DFT results

MN12-SX predicts that Al2 As3 B1 (space group No. 156) (pressure: 1.5 GPa) has a computed band-gap energy of 1.3 eV. r2SCAN+D3(BJ) gives the Pt-Pd-Hg compound Pt2Pd2Hg (space group No. 71) a near-Fermi-level density of states (DOS, window half-width ≈ 0.2 eV) of 1.061 states/eV per atom. PBEsol gives Al1 Li2 S3 Se1 Y1 (space group No. 6) a V/N of 18 Å3/atom. PET-OMat-S (machine-learned potential) predicts that the Mo-Co-Al compound Mo3Co3Al2 (space group No. 155) (pressure: 8 GPa) has a V/N of 13 Å3/atom. PBEsol predicts that Cs2PbF6 (space group P-3m1) has a V/N of 20 Å3/atom. r2SCAN+rVV10 predicts that Ge1 S1 (space group No. 156) has a computed band-gap energy of 0.7 eV. Experiment gives Ge1 S1 (Pnma) a band gap of 1.65 eV. PET-MAD-S 1.6 (machine-learned potential) predicts that the indium gallium aluminum antimonide In3Ga3AlSb7 (space group No. 160) has a stiffness matrix element C44 of 21.25 GPa, a Poisson's ratio νH in the Hill approximation of 0.276, a hardness (Vickers, empirical estimate) of 3.583 GPa, a polycrystalline longitudinal sound velocity of 3.773 km s⁻¹, an aggregate shear-wave velocity VS of 2.100 km s⁻¹ and a Debye characteristic temperature from elastic data of 220.2 K. PBEsol gives the Ca-Zn-Al compound Ca2ZnAl (space group No. 63) a computed band-gap energy of 0.0 eV.